r²SCAN molecular dynamics predicts that the recoil ejection of Cl from the surface of initially bare amorphous InGaZnO₄ surface modified by 0.9 added HCl per nm² (outermost Cl atom with 2 Cl-Zn bonds to the surface, 4.865 eV recoil along the outward surface normal, 1.16 nm² cell, 0 K, single trajectory) (remark: the fragment may still share charge with the slab where its flight was stopped; a learned potential made the glass) has a magnetic moment within the Cl's atomic spheres (at 10.3 fs) of 0.00 μB, a magnetic moment within the Cl's atomic spheres (at 22.3 fs) of 0.00 μB, a magnetic moment within the Cl's atomic spheres (at 34.3 fs) of 0.00 μB, a magnetic moment within the Cl's atomic spheres (at 50.8 fs) of 0.00 μB, a magnetic moment within the Cl's atomic spheres (at 68.8 fs) of 0.00 μB and a magnetic moment within the Cl's atomic spheres (at 89.8 fs) of 0.34 μB.

HSE06 gives Ag interstitial migration in zinc-blende BN (path: the lowest for long-range travel, charge +1) (remark: not checked against measurements) a lowest principal value of the saddle's elastic dipole less the ground state's orientation average (positive if it expands the crystal) of -25.8 eV, a middle principal value of the saddle's elastic dipole less the ground state's orientation average (positive if it expands the crystal) of 5.8 eV and a highest principal value of the saddle's elastic dipole less the ground state's orientation average (positive if it expands the crystal) of 37.1 eV.

PBE0-D3(BJ)//ωB97X-D3(BJ) gives the gas-phase reaction of Ir(hfac)(CO) with CH₃CH₂I to give Ir(C₂H₅)(hfac)I(CO) (hfac: hexafluoroacetylacetonate) (remark: the same calculation in ωB97M-V missed its lab check on transition metals' reaction enthalpies) a reaction enthalpy at 298 K of -239.5 kJ/mol.

HSE06 on r²SCAN geometries predicts that a Zn atom (neighbours O at 1.91, 1.93 and 1.94 Å; nearest metal Zn at 3.14 Å; 2.66 Å from the defect) at an O vacancy (charge +2; the missing O was bonded to 3 In and 1 Zn; nearest metals In at 2.2 Å, In at 2.4 Å, Zn at 2.7 Å, In at 2.7 Å and Zn at 2.9 Å) in amorphous oxide with a metal composition of In:Ga:Zn = 3:1:1 (remark: such values missed their lab check; a learned potential made the glass) has a quadrupole coupling C_Q of ⁶⁷Zn of 49.1 MHz and a field-gradient asymmetry η of 0.24.

LAK on r²SCAN geometries gives substitutionally Ta-doped Zn₂SnO₄ (P₄₁₂₂) (25% of Sn sites, 3.1×10²¹ cm⁻³) (periodic dopants in charge state q = 0, undoped lattice parameters from r2SCAN, w/o SOC) (remark: the same calculation in HSE06 missed its lab check) a rise of the absorption edge (undoped host with as many electrons in rigid bands) of 1.902 eV, an optical effective mass (undoped host with as many electrons in rigid bands) of 0.575 m_e and a unscreened plasma energy (undoped host with as many electrons in rigid bands) of 2.72 eV.

harmonic transition-state theory on r²SCAN+rVV10//rev-vdW-DF2 gives dissociation of adsorbed HBr into adsorbed Br and H on Si-terminated NbSi₂(101̄2) precovered with 6.5 Br per nm² (slab cell with a surface area of 1.53 nm²) (remark: the same calculation in rev-vdW-DF2 missed its lab check on clean surfaces' barriers; the surface itself rearranges) a log10 of the forward rate constant in s⁻¹ (200 °C) of 5.5, a log10 of the forward rate constant in s⁻¹ (300 °C) of 6.7, a log10 of the forward rate constant in s⁻¹ (400 °C) of 7.6, a log10 of the backward rate constant in s⁻¹ (300 °C, per site at unit coverages) of 1.8 and a log10 of the reaction probability per collision from the gas (300 °C, if the layer doesn't block it) of -5.6.

r²SCAN+rVV10 gives layered hexagonal (held flat) Al0.75Sc0.25N with Si on 6.25% of the cation sites and compensating vacancies on 2.08% of the cation sites (clamped to the wurtzite phase's (0001) plane at -1% biaxial strain, one quasi-random Al32Sc12Si3N48 cell) a mean Bader charge of Al of 2.52 e, a mean Bader charge of Sc of 1.85 e, a mean Bader charge of Si of 3.16 e and a mean Bader charge of N of -2.34 e.

r²SCAN predicts that V substituted at the Pd position in non-crystalline Pd₈₀Si₂₀ (averaged over sites) (remark: a learned potential made the glass) has a Bader charge of V of 1.21 e, a Bader volume of V of 10.3 Å³, a magnetic moment of V of 1.90 μB and a distance from V to its nearest atom of 2.54 Å.

PBEsol on HSE06 geometries predicts that Si on La's site next to interstitial O in hexagonal La2O3 (space group P-3m1) (charge 0, spin 1/2, about C1 symmetry, nucleus: Si with 4 O at 1.65 to 1.66 Å, part of the defect, 3.07 Å from the atom with the most spin) (remark: this charge is never the stable one; the isotropic part lacks core polarization) has an isotropic ²⁹Si hyperfine coupling a of 14.8 MHz and an axial ²⁹Si hyperfine coupling b (A∥ = a + 2b) of -0.53 MHz.

DD-PBE0 on HSE06 geometries predicts that the complex formed by Ga incorporated on the Al sublattice and H in an interstitial position in alpha-Al₂O₃ (charge 0, spin 1/2, about C3 symmetry, nucleus: Al with 6 O at 1.89 to 1.96 Å and 1 H at 1.96 Å, 1.96 Å from the atom with the most spin) (remark: this charge is never the stable one; the isotropic part lacks core polarization) has an isotropic ²⁷Al hyperfine coupling a of -26.6 MHz and an axial ²⁷Al hyperfine coupling b (A∥ = a + 2b) of 2.02 MHz.

rev-vdW-DF2//r²SCAN+rVV10 predicts that the reaction O-H* + BCl3 + NH3 → O-BCl2* + NH3·HCl (first ligand exchange) on α-cristobalite SiO2(101) with 4.9 single silanols per nm² (1.63 nm² cell) (remark: r2SCAN+rVV10 missed its lab check on barriers; a higher saddle may lie on the way; the saddle covers only a later part of the step; the saddle covers only part of the step) has a reverse barrier (from the adsorbed products) of 0.00 eV.

HSE06 on r²SCAN geometries predicts that an O atom (bonded to 2 In and 2 Ga; 2.82 Å from the defect) at an O vacancy (charge 0; the missing O was bonded to 1 In and 3 Ga; nearest metals Ga at 1.4 Å, In at 2.0 Å, Ga at 2.3 Å, Ga at 2.6 Å and Ga at 3.5 Å) in amorphous oxide with a metal composition of In:Ga:Zn = 1:2:1 (remark: such values missed their lab check; a learned potential made the glass) has a quadrupole coupling C_Q of ¹⁷O of -3.45 MHz.

LAK on r²SCAN geometries predicts that a hydroxyl's O at an O vacancy holding two H (charge +2) in amorphous In-Ga-Zn oxide (In:Ga:Zn = 1:4:1) (remark: such values missed their lab check; a learned potential made the glass; some sites aren't minima in HSE06; some sites include a lasting rearrangement of the glass) has a size of the quadrupole coupling C_Q of ¹⁷O (mean over 9 sites) of 5.44 MHz, a size of the quadrupole coupling C_Q of ¹⁷O (lowest of 9 sites) of 4.18 MHz, a size of the quadrupole coupling C_Q of ¹⁷O (highest of 9 sites) of 7.02 MHz and a scatter (1σ) of the size of the quadrupole coupling C_Q of ¹⁷O (over 9 sites) of 1.03 MHz.

r²SCAN with HSE06 band edges gives Ag incorporated on the B sublattice in zinc-blende BP (chemical potentials referenced to the elemental phases) (remark: not converged with the cell's size; not checked against measurements) a formation energy with Fermi level in mid gap of 5.66 eV and a most stable charge with Fermi level in mid gap of 0.00 e.

r²SCAN gives interfacial Ag in the Cu(111)/Ti-TiN(111) coincidence interface (Ti-terminated TiN) (most stable interstitial site that displaces no host atom, one solute atom per 0.66 nm², matched at 4:3 surface cells, rotated by 30°, TiN strained by -2.4% and -2.4%) (remark: not checked against measurements; an idealized interface, with no sites tried inside the TiN) a segregation energy from a substitutional site in bulk Cu (negative if bound) of 1.35 eV.

r²SCAN-D4//ωB97X-D3(BJ) gives the pre-reaction complex of the gas-phase protolysis Rh(OH)₂Cl + H₂O → Rh(OH)₃ + HCl (in the singlet electronic state) (remark: not checked against measurements) an enthalpy at 298 K relative to the separated reactants of -66.2 kJ/mol.